Computed values

At the r2SCAN with spin–orbit coupling level, holes in AgCN4H4 (P-1) shows a thermoelectric power at 900 K and a carrier density of 1e+18 cm⁻³ of 724 μV/K, a thermoelectric power at 900 K and a carrier density of 1e+19 cm⁻³ of 526 μV/K, a thermoelectric power at 900 K and a carrier density of 1e+20 cm⁻³ of 328 μV/K and a thermoelectric power at 900 K and a carrier density of 1e+21 cm⁻³ of 140 μV/K. According to HSE06 hybrid DFT, half-Heusler TiNiSn has an ε∞ of 20.7, an optical refractive index of 4.55, a birefringence Δn of 0.000, a below-bandgap Fresnel reflectance of 0.409 and an electronic polarizability volume of 10.7 Å³ per formula unit. According to r2SCAN meta-GGA, Tl2CrO4 (C2/m) has a static dielectric constant κ of 19.1. At the r2SCAN meta-GGA level, Lu3(SeO3)4F (P63) shows a calculated direct gap Eg^dir of 5.19 eV. According to r2SCAN meta-GGA, ordered Sn0.25Ge0.5Si0.25 (I-42d) has a k²_max (thickness-shear mode) of 0.0 %, a highest e31,f under substrate clamping of 0.04 C/m2 and a highest piezoelectric harvester figure of merit of 0 GPa. According to r2SCAN+rVV10, In3Te4 (R-3m) has a percent change in lattice parameter a per 1% change in volume of 0.16 and a percent expansion of the c axis for 1% volume expansion of 0.67. According to r2SCAN+rVV10, Sr3TaAs3O (Pnma) (temp. 300 K) has a median mean free path Λ of thermal energy carriers of 34 nm, a median group velocity vg of the heat carriers of 1.9 km/s and a median relaxation time τ of the heat carriers of 15 ps. At the HSE06 with spin–orbit coupling level, holes in AgCuZnSiTe4 (I-4) shows a highest power factor normalised by the relaxation time at 300 K of 5.2 ×10¹⁰ W/(m K² s), a highest power factor normalised by the relaxation time at 600 K of 20 ×10¹⁰ W/(m K² s) and a highest power factor normalised by the relaxation time at 900 K of 40 ×10¹⁰ W/(m K² s). At the r2SCAN meta-GGA level, ZnIn2GeN4 (I-42m) (remark: signs depend on the cell's orientation) shows a nonlinear optical coefficient d14 of 5.99 pm/V. According to r2SCAN meta-GGA, ordered Mg0.5Hg0.5SiP2 (I-4) (remark: signs depend on the cell's orientation) has an electronic EO coefficient r63^el of 3.04 pm/V, an electronic EO coefficient r41^el of 3.20 pm/V, an electronic EO coefficient r13^el of -0.10 pm/V and an electronic EO coefficient r51^el of -0.11 pm/V. At the r2SCAN meta-GGA level, La2PdO4 (P4/ncc) (temp. 600 K) shows a κL along a in a single 100 nm grain of 2.6 W m⁻¹ K⁻¹, a lattice contribution to the thermal conductivity along b within one grain of size 100 nm of 2.6 W m⁻¹ K⁻¹ and a single-grain lattice thermal conductivity κl (c axis, 100 nm grain) of 2.7 W m⁻¹ K⁻¹. At the r2SCAN and r2SCAN+rVV10 level, SrCaMgP2 (Cmc21) shows a wavenumber of the highest-lying longitudinal polar phonon of 394 cm⁻¹.